HgBeSe2 (space group Pna21) was studied in r2SCAN, where its E(VB) − E(VB−1) equals 0.00 eV. TiFeCoZn (space group Pmmm, no. 47) was studied in r2SCAN, where its Zn 3d orbital occupancy per atom equals 9.9 and its centre of gravity of the occupied Zn 3d states with respect to the Fermi energy equals -7.30 eV. Tl$_2$HI$_2$ (space group C2/m, no. 12) was studied in HSE06, where its computed minimum direct band gap equals 2.58 eV, its computed band gap with SOC equals 2.22 eV and its computed lowest direct energy gap with spin–orbit effects equals 2.22 eV. Within r2SCAN, IrAuZn$_2$ (space group Cmmm, no. 65) is found to have an ε$_1$ at 633 nm of -3.0 and an imaginary part of the relative permittivity at 633 nm of 17.